La2AgAuO4 (P-1) / PBEsol / calculated direct band gap 1.641 eV
Bi3Sb2Te2 (C2/m) / r2SCAN / volume per atom 35.7 Å^3/atom
Al4InBAs6 (P3m1) / OFR2 / formation energy from the elements -0.30 eV/atom
Al2SnC (R-3m) / MACE-MPA-0 (machine-learned potential) / volume per atom 16.2 Å^3/atom
SnWTe4 (Cm) / r²SCAN+rVV10 (remark: doubtful: the result may have an error that comes from the set-up or the analysis) / average distance from the Te site to the atoms in its nearest-neighbour shell 2.830 Å
NbTaZn4O9 (P3c1) / PBEsol / formation energy from the elements -2.10 eV/atom
MoSnSSe3 (Pm) / PBEsol+DMFT / largest lasting magnetic moment of any d shell in the paramagnetic regime 0.373 Bohr magnetons / maximum instantaneous local moment of a d shell 1.873 Bohr magnetons / quasiparticle mass renormalisation 1.222
CuSrSeF (P4/nmm), biaxially strained by +0.75% in the (001) plane / HLE17 / median photon energy hν for optical transitions 6.354 eV
Sn3S2Se4 (P3m1) / GLLB-SC / calculated band gap Eg 1.39 eV
MgHfYAg (P4mm) / optB88-vdW (remark: doubtful: it includes the strain energy of another functional's geometry) / formation energy from the elements -0.07 eV/atom
C8H10INO (P-1) / rVV10 (remark: doubtful) / hole eff. mass (directional harmonic avg.) 3.994 mₑ
AgTeS2 (Pmn21), at 4 GPa / LDA / density of states within about 0.2 eV of the Fermi energy 0.245 states/eV per atom
ordered PbSe0.5Te0.5, isolated sheet / vdW-DF3-opt2 (remark: doubtful) / EA 3.67 eV
W4Nb (I4/m) / WC / density of states within about 0.2 eV of the Fermi energy 0.398 states/eV per atom
Mo3Ti4 (Cm), under 10 GPa / PBEsol+DMFT / largest lasting magnetic moment of any d shell in the paramagnetic regime 0.165 Bohr magnetons / maximum instantaneous local moment of a d shell 1.745 Bohr magnetons / quasiparticle mass renormalisation 1.148
SnNi2Cr (Pm-3m) / PBEsol (remark: not the ground state) / volume per atom 13.4 Å^3/atom
Ag6Si2O7 (C2/m) / GW (G0W0@r²SCAN) / calculated band gap Eg 1.41 eV
In2Al2SeS3 (C2/m), C2/m order with 60% unlike pairs / MACE-MPA-0 (machine-learned potential) / incompressibility 18 GPa
BaLi2GeSTeSe2 (Cm) / PBEsol / electron band mass 0.36 mₑ
Pd4TiHf2P4 (Pm), -0.75% [001] uniaxial strain / GAM / total energy per atom referenced to zero strain 0.803 meV/atom / uniaxial stress (tension positive) -1.877 GPa
CoLiRbSe2 (I-4m2), fixed RbLiCdSe2 cell / PBEsol / S-wave velocity of the polycrystalline material 1.558 km/s / elastic Debye temperature θD 172.8 K
KGa6 (Pm-3m) / LAK / density of states within about 0.2 eV of the Fermi energy 0.382 states/eV per atom
MoTaN2 (Pmma) / HSE06 (remark: without LO-TO splitting) / top zone-centre optical mode 673 1/cm
Cu4AgCo3 (Cm) / r2SCAN / lattice parameter a 17.32 Å / lattice parameter b 2.553 Å / c lattice constant 4.512 Å / calculated density 9.229 g/cm³ / average nearest-neighbor distance 2.450 Å / conventional-cell β 103.6 degrees